Simulation summary

Fe4C in Pm-3m / DFT (LDA) (remark: doubtful) / density of states within about 0.2 eV of the Fermi energy 1.405 states/eV per atom / electron spin polarization in an energy window around E_F 59.15 % / modulus of rigidity (Hill average) 149.6 GPa / VRH Young's modulus 382.0 GPa / elastic tensor component C11 590.2 GPa / elastic tensor component C12 131.9 GPa
barium disilicide in R-3m / DFT-PBEsol / density of states within about 0.2 eV of the Fermi energy 0.377 states/eV per atom
In4Se in P-421c, on the lattice of In4S / DFT-PBE / density of states within about 0.2 eV of the Fermi energy 0.441 states/eV per atom
δ′-dititanium nitride, -0.5% biaxial strain in the (100) plane / DFT-PBE / density of states within about 0.2 eV of the Fermi energy 0.431 states/eV per atom / E_strain 0.744 meV/atom / direction-averaged in-plane stress σ_ip (positive for tension) -1.810 GPa
D022 tantalum trialuminide, -2% uniaxial strain along [110] / DFT-PBEsol / density of states within about 0.2 eV of the Fermi energy 0.153 states/eV per atom / average Fermi velocity 3.566 10⁵ m/s / E_strain 6.361 meV/atom / stress along the uniaxial loading direction (positive for tension) -6.744 GPa
ordered Hg0.5Zn0.5S0.5Se0.5 in P4/mmm / DFT-PBE / density of states within about 0.2 eV of the Fermi energy 0.297 states/eV per atom / average Fermi velocity 6.386 10⁵ m/s
ordered In0.5Ga0.5N in P4/mmm, on the lattice of InScN2 / DFT-PBEsol (remark: doubtful) / density of states within about 0.2 eV of the Fermi energy 0.140 states/eV per atom
hafnium diselenide in Fm-3m / DFT-r2SCAN / density of states within about 0.2 eV of the Fermi energy 0.229 states/eV per atom / average Fermi velocity 4.693 10⁵ m/s
Mn3Al in Fm-3m / MS2 (remark: not the ground state) / density of states within about 0.2 eV of the Fermi energy 0.537 states/eV per atom / average Fermi velocity 2.699 10⁵ m/s / electron spin polarization in an energy window around E_F -99.99 % / highest spin magnetic moment among all atomic sites 1.784 μB
GeSiCSn in P3m1, at 3 GPa / r2SCAN+rVV10 / density of states within about 0.2 eV of the Fermi energy 0.168 states/eV per atom
TiSe in P63/mmc, on the lattice of TiTe / DFT-PBEsol / density of states within about 0.2 eV of the Fermi energy 0.966 states/eV per atom / average Fermi velocity 1.948 10⁵ m/s
FeNbAs2Cl2 in P-6m2 / PBE+D3(BJ) / density of states within about 0.2 eV of the Fermi energy 0.569 states/eV per atom / electron spin polarization in an energy window around E_F 22.71 % / highest spin magnetic moment among all atomic sites 0.291 μB